At the r²SCAN level, Hg2Cu3S3Te2 (R3m) shows a volumetric mass density of 6.803 g/cm³, an average nearest-neighbor distance of 2.374 angstrom, a unit cell dimension a of 3.897 angstrom, a c-axis lattice parameter of 52.51 angstrom and a Cu-site bond length averaged over the 4 nearest neighbours of 2.384 angstrom.
At the r²SCAN level, CdAl4P4Se (R3m) shows a volumetric mass density of 3.219 g/cm³, an average nearest-neighbor distance of 2.396 angstrom, a unit cell dimension a of 3.923 angstrom, a c-axis lattice parameter of 49.15 angstrom and an Al-site bond length averaged over the 4 nearest neighbours of 2.387 angstrom.
At the r²SCAN level, titanium niobium carbide (TiNb5C3) (R3) shows a volumetric mass density of 7.268 g/cm³, an average nearest-neighbor distance of 2.176 angstrom, a unit cell dimension a of 5.399 angstrom, a c-axis lattice parameter of 14.89 angstrom and a Nb-site bond length averaged over the 3 nearest neighbours of 2.191 angstrom.
According to PBEsol, potassium lutetium iron oxide (KLu2FeO6) (R-3) has a volumetric mass density of 6.631 g/cm³, an average nearest-neighbor distance of 1.995 angstrom, a unit cell dimension a of 5.813 angstrom, a c-axis lattice parameter of 13.88 angstrom and a Lu-site bond length averaged over the 6 nearest neighbours of 2.211 angstrom.
According to r²SCAN, titanium zirconium carbide (Ti4ZrC4) (I4/m) has a volumetric mass density of 5.111 g/cm³, an average nearest-neighbor distance of 2.109 angstrom, a unit cell dimension a of 7.066 angstrom, a c-axis lattice parameter of 4.305 angstrom and a Zr-site bond length averaged over the 4 nearest neighbours of 2.272 angstrom.
As measured, Li2HfO3 (Cc) has a density of 6.54 g/cm³ (directly measured, not X-ray density). At the r²SCAN level, lithium hafnium oxide (Li2HfO3) (C2/m) shows a volumetric mass density of 6.566 g/cm³, an average nearest-neighbor distance of 2.102 angstrom, a unit cell dimension a of 5.378 angstrom, a lattice constant b of 9.238 angstrom, a c-axis lattice parameter of 5.229 angstrom and a lattice angle β of the conventional cell of 110.6 degrees.
According to r²SCAN, magnesium mercury zinc sulfide (MgHgZnS3) (Pmm2) has a volumetric mass density of 4.729 g/cm³, an average nearest-neighbor distance of 2.417 angstrom, a unit cell dimension a of 3.980 angstrom, a lattice constant b of 3.986 angstrom, a c-axis lattice parameter of 17.11 angstrom and a S-site bond length averaged over the 4 nearest neighbours of 2.452 angstrom.
At the HSE06 level, CdIn2SiAs3P (Cm) shows a volumetric mass density of 5.101 g/cm³, an average nearest-neighbor distance of 2.419 angstrom, a unit cell dimension a of 8.420 angstrom, a lattice constant b of 8.436 angstrom, a c-axis lattice parameter of 7.092 angstrom and a lattice angle β of the conventional cell of 126.0 degrees.
In the lab, TiTe2 (P-3m1) shows a density of 6.24 g/cm³. At the r2SCAN+D3(BJ) level, titanium telluride (TiTe2) (R3m) shows a volumetric mass density of 6.087 g/cm³, an average nearest-neighbor distance of 2.783 angstrom, a unit cell dimension a of 3.751 angstrom, a c-axis lattice parameter of 20.36 angstrom and a Te-site bond length averaged over the 3 nearest neighbours of 2.784 angstrom.
According to r²SCAN, ordered Cu5Sn0.5Ge0.5 (C2/m) has a volumetric mass density of 9.073 g/cm³, an average nearest-neighbor distance of 2.529 angstrom, a unit cell dimension a of 7.621 angstrom, a lattice constant b of 7.620 angstrom, a c-axis lattice parameter of 5.543 angstrom and a lattice angle β of the conventional cell of 109.9 degrees.
According to r²SCAN, Mo2IrNi intermetallic (P4/mmm) has a volumetric mass density of 13.26 g/cm³, an average nearest-neighbor distance of 2.662 angstrom, a unit cell dimension a of 3.764 angstrom, a c-axis lattice parameter of 3.915 angstrom and an Ir-site bond length averaged over the 12 nearest neighbours of 2.697 angstrom.
At the r²SCAN level, Hg4Cd3Se2Te5 (R3m) shows a volumetric mass density of 6.834 g/cm³, an average nearest-neighbor distance of 2.766 angstrom, a unit cell dimension a of 4.568 angstrom, a c-axis lattice parameter of 78.09 angstrom and a Cd-site bond length averaged over the 4 nearest neighbours of 2.787 angstrom.
According to r²SCAN, Li3Sr3P2Sb (P-62m) has a volumetric mass density of 3.592 g/cm³, an average nearest-neighbor distance of 2.965 angstrom, a unit cell dimension a of 7.475 angstrom, a c-axis lattice parameter of 4.465 angstrom and a Li-site bond length averaged over the 12 nearest neighbours of 3.240 angstrom.
According to r²SCAN, GaAlPBi (Pmm2) has a volumetric mass density of 5.454 g/cm³, an average nearest-neighbor distance of 2.497 angstrom, a unit cell dimension a of 4.154 angstrom, a lattice constant b of 4.158 angstrom, a c-axis lattice parameter of 5.935 angstrom and a Bi-site bond length averaged over the 4 nearest neighbours of 2.674 angstrom.
According to r²SCAN, Ti4PtZn intermetallic (Cmmm) has a volumetric mass density of 7.849 g/cm³, an average nearest-neighbor distance of 2.728 angstrom, a unit cell dimension a of 4.386 angstrom, a lattice constant b of 9.900 angstrom, a c-axis lattice parameter of 4.404 angstrom and a Ti-site bond length averaged over the 12 nearest neighbours of 2.874 angstrom.
At the r²SCAN level, Sc2HfSe4 (Cmmm) shows a volumetric mass density of 6.162 g/cm³, an average nearest-neighbor distance of 2.692 angstrom, a unit cell dimension a of 7.750 angstrom, a lattice constant b of 10.72 angstrom, a c-axis lattice parameter of 3.790 angstrom and an average first-shell bond length around the Se site of 2.704 angstrom.
According to r²SCAN, YIn3 intermetallic (P6_3/mmc) has a volumetric mass density of 7.280 g/cm³, an average nearest-neighbor distance of 3.178 angstrom, a unit cell dimension a of 6.685 angstrom, a c-axis lattice parameter of 5.108 angstrom and an In-site bond length averaged over the 12 nearest neighbours of 3.264 angstrom.
At the r²SCAN level, yttrium lutetium cobalt germanide (YLuCo4Ge4) (Cmmm) shows a volumetric mass density of 8.592 g/cm³, an average nearest-neighbor distance of 2.453 angstrom, a unit cell dimension a of 5.519 angstrom, a lattice constant b of 10.03 angstrom, a c-axis lattice parameter of 5.518 angstrom and an average distance from Y to its 16 nearest neighbors of 3.110 angstrom.
According to HSE06, MgZn2CdSTe3 (Pm) has a volumetric mass density of 4.872 g/cm³, an average nearest-neighbor distance of 2.548 angstrom, a unit cell dimension a of 7.515 angstrom, a lattice constant b of 4.353 angstrom, a c-axis lattice parameter of 7.530 angstrom and a lattice angle β of the conventional cell of 109.2 degrees.
At the r²SCAN level, sodium copper titanium sulfide (NaCu3TiS4) (P-43m) shows a volumetric mass density of 3.657 g/cm³, an average nearest-neighbor distance of 2.332 angstrom, a unit cell dimension a of 5.614 angstrom and a Cu-site bond length averaged over the 4 nearest neighbours of 2.377 angstrom.
At the PBEsol level, Ca6AgAuGa4 intermetallic (I4/mmm) shows a volumetric mass density of 4.851 g/cm³, an average nearest-neighbor distance of 3.110 angstrom, a unit cell dimension a of 5.104 angstrom, a c-axis lattice parameter of 21.66 angstrom and a Ga-site bond length averaged over the 14 nearest neighbours of 3.332 angstrom.
According to r2SCAN+D3(BJ), BaSrTeBr2 (P2/m) has a volumetric mass density of 4.321 g/cm³, an average nearest-neighbor distance of 3.154 angstrom, a unit cell dimension a of 8.325 angstrom, a lattice constant b of 4.770 angstrom, a c-axis lattice parameter of 10.35 angstrom and a lattice angle β of the conventional cell of 106.7 degrees.
According to HSE06, ZnAsP (C2) has a volumetric mass density of 4.705 g/cm³, an average nearest-neighbor distance of 2.358 angstrom and an average distance from Zn to its 4 nearest neighbors of 2.514 angstrom.
At the r²SCAN level, Y4Au3Li (P4/mmm) shows a volumetric mass density of 8.330 g/cm³, an average nearest-neighbor distance of 3.081 angstrom, a unit cell dimension a of 3.629 angstrom, a c-axis lattice parameter of 14.43 angstrom and a Li-site bond length averaged over the 8 nearest neighbours of 3.241 angstrom.